Calculated properties

Within r²SCAN+rVV10, a Mo atom (bonded to 6 F, and to O of the surface) of intact adsorbed MoF6 on La2O3(0001) (hexagonal, hydroxylated, 10.0 OH/nm²) (coverage 0.83 per nm²) (remark: one of several forms of this termination; the surface is metastable, as it has a lower form; a bond of the surface opens) is found to have a shortest Mo–F bond length of 1.88 Å, a longest Mo–F bond length of 2.06 Å, a length of the Mo-O bond to the substrate of 1.76 Å and a height z (z = 0 at the top heavy atom of the adsorbate-free surface) of 1.3 Å.